Within r2SCAN, Sr6La2NiC in P-3m1 is found to have a largest atomic moment of 0.39 μB, a magnetisation of 0.00 T and a size of the spin polarisation at Fermi level of 8 %.